DFT results

At the r2SCAN on HSE06 geometries level, Al on Ga's site next to Mn on Ga's site in wurtzite GaN (P63mc) (charge 0, spin 2, about Cs symmetry, nucleus: Ga with 4 N at 1.92 to 1.95 Å, 3.22 Å from the atom with the most spin, mean of 2 alike) (remark: the isotropic part lacks core polarization; in a test radical the isotropic part was over 25% off the all-electron value) shows an isotropic ⁶⁹Ga hyperfine coupling a of 17.2 MHz and an axial ⁶⁹Ga hyperfine coupling b (A∥ = a + 2b) of 1.02 MHz.